Simulation summary

Q: What does LDA on r2SCAN geometries give for glide on (011) with slip vector 1/2[01-1] in titanium digermanide (Fddd) (glide-plane interlayer distance 2.18 Å, b the shortest and c the longest cell axis) (remark: not checked against measurements)?
A: The unstable SFE with out-of-plane relaxation only is 1493 mJ/m².